Computed values

We ran GGA-PBEsol on SrLaPt2Zn2 [P-3m1] and found that its shear modulus (Hill average) is 14.67 GPa, its Young's modulus (Hill average) is 41.24 GPa, its elastic constant C11 is 116.5 GPa, its elastic constant C12 is 102.8 GPa, its elastic constant C13 is 50.12 GPa and its elastic constant C33 is 71.73 GPa.